Calculations on Ti2N(21-31) in P-31m with r2SCAN yield a surface energy γ of 2.40 J/m2.

With r2SCAN, we obtain for Sc5Se6 in C2/m a net magnetization of 0.00 μ_B/atom.

With evGW0 from r2SCAN, we obtain for alacranite (As8S9) in P2/c a minimum direct band gap (evGW0) of 2.99 eV.

With r2SCAN, we obtain for NpSi2 in I41/amd an average energy of a set of vacancies of 0.66 eV.

Calculations on RbAlO2 in Fd-3m with G₀W₀@r2SCAN (with r2SCAN's spin-orbit coupling added) yield a computed lowest direct energy gap at the G0W0 level including spin–orbit interaction of 6.62 eV and a computed G₀W₀+SOC gap difference E_g(direct) − E_g(fundamental) of 0.00 eV.

With r2SCAN+rVV10, we obtain for Ba2Mg15Al2 in R-3m a formation enthalpy of -0.07 eV atom⁻¹.

Calculations on BaSrAs3 in Pnna with r2SCAN+rVV10 yield a formation enthalpy of -1.05 eV atom⁻¹.

Calculations on Zr2Nb2Pt in I4/mmm with r2SCAN (remark: 33% if the elements aren't told apart) yield an area fraction of the dominant facet family in the Wulff shape of 25 %.

With r2SCAN+D4, we obtain for Ge5Te6 in R-3m a mean atomic volume of 27.6 Å³/atom.

Calculations on MgZnTeSe in P3m1 (anion: Se) with HSE06 yield a hydrolysis energy (forming H2Se) of -0.21 eV per H₂O.

Calculations on the hydrogen interstitial (H_i) in TaNbC in P3m1 with r2SCAN yield a binding energy of an extra hydrogen atom to the host lattice of 0.47 eV, a partial atomic volume of a single added H atom of 2.0 Å^3 and a change in total magnetic moment of the cell on adding one H atom of 0.00 μ_B.

Calculations on Al8SbAs7 in F-43m with r2SCAN yield a shear modulus G of 43 GPa and a modulus of elasticity in tension of 107 GPa.